With G0W0@ωB97X-D3(BJ)//ωB97X-D3(BJ), we obtain for gaseous YCp3 (name: tris(cyclopentadienyl)yttrium) (remark: not checked against measurements) an electron binding energy of occupied level 7, numbered downward from the highest with degenerate levels taken together of 13.4 eV, an electron binding energy of occupied level 8, numbered downward from the highest with degenerate levels taken together of 13.5 eV, an electron binding energy of occupied level 9, numbered downward from the highest with degenerate levels taken together of 17.0 eV, an electron binding energy of occupied level 10, numbered downward from the highest with degenerate levels taken together of 17.4 eV, an electron binding energy of occupied level 11, numbered downward from the highest with degenerate levels taken together of 17.7 eV and an electron binding energy of occupied level 12, numbered downward from the highest with degenerate levels taken together of 17.9 eV.
With HSE06, we obtain for vanadium incorporated on the Hf sublattice in 1T-HfS2 (remark: a charge may not be stable; this method missed its lab check) a lowest stable charge state of -2 e.
Calculations on NbI5(ads) → NbI4(ads) + I(ads) on NbSi2(10-12) (Si termination, Cl precoverage 7.8 nm⁻²) (1.53 nm² cell) with harmonic transition-state theory on rev-vdW-DF2 (remark: this method missed its lab check on clean surfaces' barriers; the surface itself rearranges; the layer rearranges into a lower form than its reference; an adsorbed state may be short-lived; it may split as it lands; the layer has a lower arrangement that the search missed; counts from the reactant's rearranged layer; the top may be too high, as its layer is in a higher form than the reactant's; no saddle, as the path falls straight to the products; may be too fast, as any rise to the separated fragments isn't counted) yield a log10 of the forward rate coefficient in s⁻¹ at 200 °C of 11.2, a log10 of the forward rate coefficient in s⁻¹ at 300 °C of 11.4 and a log10 of the forward rate coefficient in s⁻¹ at 400 °C of 11.6.
With PBE0-D3(BJ)/SMD//B3LYP-D4, we obtain for the aqueous oxidation of the Ge-Si bond of Ge(OH)2-Si on an edge of a ten-atom cage cut from silicon and capped with H, as on a (100) face, with Si elsewhere (a cluster model of SiGe) by peracetic acid (3 further explicit waters, etchant at 1 mol/L, an alternative to the lowest path found, multistep oxidation) (remark: this method missed its lab check; ωB97M-V's barriers for Ge and SiGe are far above those from measured etch rates) a maximum Gibbs energy rise from the reactants or any minimum to a later transition state at 25 °C of 83.7 kJ/mol.
With ωB97X-D3(BJ), we obtain for the transition state for the gas-phase protolysis reaction MoF6 + HBr → MoBrF5 + HF (singlet path) a length of the developing hydrogen–fluorine bond of 1.27 Å and a BO_Mayer(H–F) of the forming bond of 0.29.
With r²SCAN+rVV10, we obtain for the etch reaction LaCl3(s) + en(g) → LaCl3(en)(g) (en = ethylenediamine) of LaCl3 in its bulk form in P63/m an energy change of the overall reaction per etched atom of 1.37 eV.
Calculations on interstitial Ni in amorphous Al2SiO5 (mean over cells' lowest sites) with HSE06 on r²SCAN geometries (remark: not checked against measurements; a learned potential made the glass; inside a band) yield a (3+/2+) level relative to the valence band maximum of -0.73 eV.
Calculations on H interstitial near the amorphous La2O3/amorphous SiO2 interface (3.1 Å into the amorphous La2O3 from interface 1, bonded to 1 La + 1 O at charge +1, bonded to 3 La at charge -1) with HSE06 (remark: one site in one model; a metastable level; the H stays a proton, with its electrons on the stack's own atoms; this method missed its lab check) yield a (+1/0) charge transition level above the VBM of amorphous La2O3 of 4.05 eV, a depth of the (+1/0) defect level below the conduction band edge of amorphous La2O3 of 0.68 eV, a (+1/0) charge transition level above the VBM of amorphous SiO2 of 6.15 eV, a depth of the (+1/0) defect level below the conduction band edge of amorphous SiO2 of 1.32 eV, a (0/-1) charge transition level above the VBM of amorphous La2O3 of 2.62 eV and a depth of the (0/-1) defect level below the conduction band edge of amorphous La2O3 of 2.11 eV.
With DD-r²SCAN, we obtain for Rh on Ti's site in tetragonal SrTiO3 in I4/mcm (net spin 3 μB at charge +2 and 2 μB at charge +1) (remark: depends on the cell's size; may include a distortion of the host itself; such values missed their lab check) a reorganization energy in charge state +2, from the optimized geometry of charge state +1 of 0.76 eV, a mean number of phonons emitted (Huang–Rhys factor) on relaxing in charge state +2 from the charge +1 geometry of 16, an effective phonon frequency ħΩ for charge state +2 in the +2/+1 configuration coordinate diagram of 34 meV, a reorganization energy in charge state +1, from the optimized geometry of charge state +2 of 0.82 eV, a mean number of phonons emitted (Huang–Rhys factor) on relaxing in charge state +1 from the charge +2 geometry of 16 and an effective phonon frequency ħΩ for charge state +1 in the +2/+1 configuration coordinate diagram of 40 meV.
Calculations on B interstitial migration in titanium aluminum nitride Ti2AlN in #194 with RPBE on rescaled r²SCAN geometries (remark: not checked against measurements) yield an activation energy for migration in the (001) plane neglecting zero-point energy of 0.95 eV and a ZPE-corrected (001) in-plane migration barrier (ZPE from r2SCAN) of 0.94 eV.
Calculations on the reaction HCOOH* → CHOH* + O* on Ru(0001) precovered with 5.9 CH3 per nm² (1.02 nm² cell) with RPBE//rev-vdW-DF2 (remark: an adsorbed state may be short-lived) yield a reverse barrier referenced to the products adsorbed separately of 0.92 eV.
With r²SCAN, we obtain for diffusion of the pair of substitutional Si and a vacancy on Ni sites in bulk NiAl (remark: this method missed its lab check; the defect's lowest form includes an antisite, and might come apart; a path might leave an antisite behind) a diffusion barrier of 2.51 eV.
Calculations on single-layer SnS-type Sn2SeTe with upper Sn/Se and lower Sn/Te atoms (in a form with no polar shift, on the polar form's lattice) with HSE06 on r²SCAN+rVV10 geometries (remark: not checked against measurements) yield a total energy with respect to the polar structure of 97.79 meV per 4-atom cell.
With HSE06-D3(BJ)//r²SCAN+rVV10, we obtain for the reaction Zr(PMe3)* + 4 F* → Zr vacancy + ZrF4(PMe3)(g) at a top Zr atom (originally bonded to 6 F) on amorphous ZrF4 (1.39 nm² cell) (remark: not checked against measurements; one site of one small amorphous model) a ΔE_des of the etch product of 3.36 eV.
With HISS, we obtain for F on O's site in HfZrO4 in Pc (on the O site with 1 Hf + 2 Zr neighbours at a mean 2.11 Å, net spin 0 μB at charge +1 and 1 μB at charge 0, in a metastable form at charge +1) (remark: such values missed their lab check) a reorganization energy in charge state +1, from the optimized geometry of charge state 0 of 1.05 eV, a mean number of phonons emitted (Huang–Rhys factor) on relaxing in charge state +1 from the charge 0 geometry of 19, an effective phonon frequency ħΩ for charge state +1 in the +1/0 configuration coordinate diagram of 50 meV and an effective phonon frequency ħΩ for charge state 0 in the +1/0 configuration coordinate diagram of 46 meV.
With r²SCAN+rVV10, we obtain for (B, H) co-doped rutile TiO2 (1 Ti-site B and 1 interstitial H in 16 f.u.) (lowest arrangement found, stress-free, space group P1, the ideal rutile cell's axes a ≤ b) (remark: not checked against measurements; the rutile cell can't hold a distortion that may lower it; the cell is polar, so this may be a frozen ferroelectric's response; undoped rutile TiO2 comes out much too soft; includes local shifts around the defects) a P_ionic from formal oxidation states of 19.8 μC/cm2.